compound; symmetry; case; method; remark; result; expt.
As3 P1 Si2 Sr2; C2; -; PBEsol; doubtful; total (electronic + ionic) dielectric constant 18; -
ordered Zn0.5Cd0.5N6; P1; -; PBEsol; -; total (electronic + ionic) dielectric constant 6; -
CoPS; Pmn21; -1% uniaxial strain along [100]; r²SCAN; -; "E_strain 1.061 meV/atom; uniaxial tensile stress (negative in compression) -2.530 GPa"; -
Ga2 S2 Se1; I41md; -; r²SCAN; -; "ρ_calc 3.768 g/cm^3; lattice constant a 6.899 Å; lattice constant c 10.47 Å; mean nearest-neighbour (NN) distance of selenium for a coordination number of 2 2.352 Å"; -
Ge8S3Se4Te; R3m; -; r²SCAN; -; theoretical min. direct gap 0.731 eV; -
C3 Cr1 Si1 Ti1; P3m1; -; r²SCAN; -; heat of formation 0.0 eV/atom; -
NbMoSeTe3; P3m1; +1.5% biaxial strain in the (0001) plane; N12-SX; -; theoretical band gap Eg 0.0 eV; -
ordered Zn0.5Cd0.5Te; Pmc21; -; LDA+U; doubtful; "ε∞ (isotropic average) 8.710; mean long-wavelength refractive index 2.951"; -
Sr2SnO2Se2; C2/m; -; r2SCAN+D3(BJ)-ATM; doubtful: it includes the strain energy of another functional's geometry; heat of formation -2.1 eV/atom; -
CaZrO3; Cmcm; -; optB88-vdW; -; heat of formation -3.7 eV/atom; CaZrO3 (Pnma): formation enthalpy -1766.9 kJ/mol (298 K)
Ag1 Cu1 La1 Zn3; Amm2; -; r2SCAN+D4; -; electronic DOS in a window of about ±0.4 eV centered on the Fermi energy 0.465 states/eV per atom; -
Co1 In4 Ni1 Y2; Amm2; -; r²SCAN; -; "ρ_calc 7.622 g/cm^3; average nearest-neighbor distance ⟨dNN⟩ 2.718 Å; lattice constant a 7.402 Å; cell length b 4.284 Å; lattice constant c 10.37 Å; mean nearest-neighbour (NN) distance of nickel for a coordination number of 9 2.807 Å"; -